First-principles data

According to DFT-PBE, LaY2S3 (Immm) has a formation energy per atom of -2.05 eV atom⁻¹.